Computed values

bare Rh(111) surface, C atom (in C2H5; bonded to 2 H and C, and to 2 Rh of the surface; one of 2 alike) of reacted GaEt3 (split into C2H5Ga (on Rh) and 2 × C2H5 (on Rh)), coverage 1.01 per nm² by r²SCAN ΔSCF on r²SCAN+rVV10 geometries (remark: not checked against measurements; other products may be lower) => core-level C 1s binding-energy shift (relative to C bonded to 2 H, C and Ga in gaseous GaEt3, after adding the adsorbate-free surface's work function) -0.46 eV, initial-state part of the C 1s shift (relative to C bonded to 2 H, C and Ga in gaseous GaEt3, after adding the adsorbate-free surface's work function) 2.53 eV, final-state (screening) part of the C 1s shift (relative to C bonded to 2 H, C and Ga in gaseous GaEt3, after adding the adsorbate-free surface's work function) -2.99 eV
reaction [Sn(H2O)5]²⁺ + NO3⁻ ⇌ [Sn(NO3)(H2O)3]⁺ + 2 H2O in aqueous solution, ligand, in any protonation state: nitrate by ωB97M-V/SMD//B3LYP-D4 with 12 explicit outer waters (remark: this method missed its lab check; the method's mean absolute error on like measurements is 1.8 log units) => log K for binding at 25 °C -1.2, standard Gibbs free energy of reaction at 25 °C 7.0 kJ mol⁻¹
an isolated pair of neutral Li and K atoms, lowest electronic state found, spin-unrestricted by scalar-relativistic r²SCAN => S² expectation value at an internuclear distance of 0.25 Å 2.00, S² expectation value at an internuclear distance of 0.3 Å 2.00, S² expectation value at an internuclear distance of 0.35 Å 2.00, S² expectation value at an internuclear distance of 0.4 Å 2.00, S² expectation value at an internuclear distance of 0.45 Å 2.00, S² expectation value at an internuclear distance of 0.5 Å 2.00
Mo in Im-3m, niobium replacing molybdenum at the 71-degree mixed (1/2)⟨111⟩ dislocation, Burgers vector 1/2⟨111⟩, line along ⟨111⟩, glide plane (110), one defect per 8.1 Å of line by PBEsol => Nb nearest-neighbour distance in bulk 2.73 Å, Löwdin atomic charge on Nb (bulk) 0.05 e
third transition state in the aqueous cleavage of the Si-H bond of SiH(SiH3)2-H (a cluster model of silicon) by OH⁻, 2 further explicit waters, etchant at 1 mol/L, associative path; at this point: H transfer by B3LYP-D4/C-PCM => length of the Si–H bond to the leaving group 3.379 Å, magnitude of the imaginary wavenumber 1114 cm-1
reaction RhCl(CO)2(g) + 4/3 Al(CH3)3(g) → RhAl(s) + 1/3 AlCl3(g) + 2 CO(g) + 4 CH3(g) by ωB97M-V with measured sublimation enthalpies and rev-vdW-DF2's formation energy of the solid (remark: this method missed its lab check) => ΔH_rxn(298 K) 3.13 eV
substitutional tin on an titanium site in a-TiSi, mean over sites by r2SCAN (remark: not checked against measurements; a learned potential made the glass; some hops differ from the host atom's; sites were chosen for an easy hop of the host's atom) => E_bind to an adjacent Ti vacancy (> 0 for attraction) 0.04 eV
antipolar Pbca HfO2 (100) slab in vacuum (6 cation layers), indexed on a 10.0 × 5.2 × 5.0 Å cell, with 1 NH3 taken up on each face per 26 Å² cell by r²SCAN+rVV10 (remark: not checked against measurements) => ⟨dM–NH3⟩ for 1-coordinate surface NH3 2.30 Å, average Bader charge of surface NH3 bonded to 1 cation 0.07 e, ⟨M–O⟩ bond length of 2-coordinated surface O atoms 2.00 Å, mean net Bader charge of surface O coordinated to 2 metal atoms -1.27 e, ⟨M–O⟩ bond length of 4-coordinated surface O atoms 2.21 Å, mean net Bader charge of surface O coordinated to 4 metal atoms -1.36 e
non-crystalline In2O3, O atom (neighbours In at 2.10 Å (which has 5 O), In at 2.11 Å (6 O), In at 2.13 Å (5 O); 2.68 Å from the defect) at interstitial H (charge -1; as H on metal; nearest metals In at 1.8 Å, In at 2.0 Å, In at 2.5 Å, In at 3.3 Å and In at 3.7 Å) by r2SCAN (remark: such values missed their lab check; a learned potential made the glass; usually not the lowest form at this charge) => ¹⁷O QCC (C_Q) 4.58 MHz, ηQ 0.39
α-quartz SiO2 in P3_221, F_i, charge 0, spin 1/2, about C1 symmetry, nucleus: O with 2 Si at 1.60 to 1.62 Å, 2.57 Å from the atom with the most spin by HSE06 => isotropic hyperfine parameter a for ¹⁷O -11.7 MHz, oxygen-17 anisotropic hyperfine constant b, defined by A∥ = a + 2b -6.21 MHz, ¹⁷O quadrupole coupling constant -5.34 MHz, quadrupolar asymmetry parameter ηQ 0.14, N↑ − N↓ in the atom's Voronoi cell 0.032 electrons, site-projected net spin of s character (PAW sphere) 0.002 electrons
gaseous AsClBr2, name: dibromochloroarsine by CCSD(T)//ωB97X-D3(BJ) (remark: not checked against measurements) => IP_ad 9.93 eV, vertical electron affinity 0.44 eV, adiabatic EA 1.95 eV, anion VDE 3.87 eV
tetragonal (P42/nmc) ZrO2 with N on 3.12% of the anion sites and F on 3.12% of the anion sites, stress-free, Zr32O60N2F2 cell by r²SCAN+rVV10 => mean Born effective charge on Zr atoms 5.40 e, mean Born effective charge on O atoms -2.71 e, mean Born effective charge on N atoms -3.36 e, mean Born effective charge on F atoms -1.66 e
SiHCl2(ads) → SiCl2(ads) + H(ads) on Si-terminated PtSi(011) (axes b < a < c) by optB88-vdW//rev-vdW-DF2 (remark: not checked against measurements) => ΔE of reaction with adsorbates at infinite separation -0.27 eV
rhombohedral YOF, S_O, in the growth that favours it most, with chemical potentials relative to the elements of -4.06 eV for S and -6.29 eV for O by r²SCAN with HSE06 band edges (remark: not checked against measurements) => formation energy for EF in the middle of the band gap 2.48 eV
Co in P6_3/mmc, cleavage fracture on a (0001) plane decorated with Mo_Co substitutional defects, 4.78 Mo per nm² or 1 per 4 primitive cells of the plane, neutral cell, cut between atomic planes 1.98 Å apart by PBEsol (remark: not checked against measurements) => relaxed work of separation W_sep (both surfaces combined) 5.18 J m⁻²
an isolated pair of neutral Ni and Cs atoms, lowest electronic state found, spin-unrestricted by scalar-relativistic r²SCAN => S² expectation value at an internuclear distance of 0.3 Å 0.75, S² expectation value at an internuclear distance of 0.35 Å 0.75, S² expectation value at an internuclear distance of 0.4 Å 0.75, S² expectation value at an internuclear distance of 0.45 Å 3.76, S² expectation value at an internuclear distance of 0.5 Å 3.76, S² expectation value at an internuclear distance of 0.6 Å 0.75
the gas-phase dissociation InOF → InO + F by B2GP-PLYP-D3(BJ)//ωB97X-D3(BJ) (remark: not checked against measurements) => bond dissociation energy at 0 K 4.05 eV
gas-phase reaction HfCl4 + cyclo[NHSiH2NHSiH2] → Hf(cyclo[NSiH2NHSiH2])Cl3 + HCl, second reactant: a molecular model of a silazane ring of two Si; surface modeled: silicon nitride by transition-state theory with Eckart tunneling on r²SCAN-D4//ωB97X-D3(BJ) (remark: not checked against measurements; a structure keeps a stray imaginary mode) => log10(k∞/cm³ molecule⁻¹ s⁻¹) at 100 °C -20.5, log10(k∞/cm³ molecule⁻¹ s⁻¹) at 200 °C -19.3, log10(k∞/cm³ molecule⁻¹ s⁻¹) at 300 °C -18.4, log10(k∞/cm³ molecule⁻¹ s⁻¹) at 400 °C -17.8
amorphous InGaZnO4, O atom (bonded to 3 In and 1 Ga; to 2 In and 1 Ga without the defect; 3.15 Å from the defect) at interstitial H (charge -1; as H on metal; nearest metals Zn at 1.8 Å, In at 1.8 Å, In at 2.6 Å, In at 3.2 Å and Ga at 3.3 Å) by r2SCAN (remark: not checked against measurements; a learned potential made the glass; usually not the lowest form at this charge; includes a lasting rearrangement of the glass; without the cell's charged background, about 0.2 eV higher per unit of positive charge; with the core hole its sign may differ) => O 1s XPS binding energy shift (initial-state approximation) referenced to the mean of all O sites in the defect-free film -0.07 eV, O 1s binding energy shift without final-state effects, relative to the same atom in the absence of the defect 0.11 eV
amorphous InGaZnO4 capped with amorphous SiO2 (model no. 2), model's 4 O atoms bonded to two Ga, one In and one Zn in the amorphous InGaZnO4 in a stack by PBEsol on HSE06 geometries (remark: atoms' shifts narrowly missed their lab check; one small model of the interface) => mean O 1s chemical shift (initial state) from the average binding energy in the bulk-like region of the amorphous InGaZnO4 0.10 eV, initial-state O 1s XPS shift (minimum, referenced to the average peak position inside the amorphous InGaZnO4 film) -0.20 eV, highest initial-state O 1s binding energy shift with respect to the average inside the a-InGaZnO4 0.39 eV
bond scission in Ta(HCl)NCl2* to give TaNCl2* and HCl* on the N-terminated ε-TaN(10-11) slab by r²SCAN+rVV10//rev-vdW-DF2 (remark: the same calculation in rev-vdW-DF2 missed its lab check; freeing the products takes more than this barrier; no saddle was found on the path; a reactant or product has no intact minimum) => activation energy along the proposed path, from the adsorbed reactant 0.00 eV
bare W(110), reaction MoF6 → MoF5* + F* at a full inhibitor layer of aniline (bound by aniline → C6H6N* + ½ H2; 2.0 per nm²), less one molecule per cell,, 1.48 nm² cell, gas at 10 Pa by transition-state theory on r²SCAN+rVV10 (remark: not checked against measurements; from a constrained structure, not a true saddle; other bonds change too; with estimated vibrations) => log10 kr (reverse reaction, kr in s⁻¹) at 400 °C 3.2, lg of the reactive collision probability at the surface at 400 °C 0.0
an isolated pair of neutral Ru and I atoms, lowest electronic state found, spin-unrestricted by scalar-relativistic Hartree-Fock (remark: unlike r2SCAN's) => Nα − Nβ at R = 0.35 Å 5, Nα − Nβ at R = 1.4 Å 3, Nα − Nβ at R = 1.5 Å 3
zinc-blende SiGe, Pt_Si, an ordered alloy, in its lowest form at each charge by r2SCAN (remark: the spin is unsure; not checked against measurements) => V_rel (q = -1, EF = VBM) 1.5 Å3, Ω_rel for q = -1 with EF at the conduction-band minimum 4.3 Å3, biaxial strain coefficient of the defect formation energy ((001) plane, tensile positive), lowest value over all orientations, charge state -1, Fermi energy at the valence-band edge -125 meV/%, biaxial strain coefficient of the defect formation energy ((001) plane, tensile positive), highest value over all orientations, charge state -1, Fermi energy at the valence-band edge 47 meV/%, strain sensitivity of the defect formation energy under [110] uniaxial tensile stress, signed minimum over orientations (q = -1, Fermi level at VBM) -106 meV/%, maximum strain derivative of the defect formation energy over orientations, uniaxial tension along [110], charge state -1, Fermi level at the VBM 23 meV/%